Calculated properties

r2SCAN molecular dynamics gives the recoil ejection of Al(OH) from the surface of hydroxylated α-Al2O3(1-102), with 4.1 terminal OH and 4.1 bridging OH per nm² (20.88 eV center-of-mass recoil of Al(OH) along the outward normal, with its Al atom 2.26 Å below the highest atom and 5 Al-O bonds to the substrate, cell area 1.22 nm², T = 0 K, one trajectory) a force pulling the Al(OH) back (at 53.32 fs) of 2.04 eV/Å, a force pulling the Al(OH) back (at 65.32 fs) of 1.65 eV/Å, a force pulling the Al(OH) back (at 80.32 fs) of 0.81 eV/Å and a force pulling the Al(OH) back (at 95.32 fs) of 0.40 eV/Å.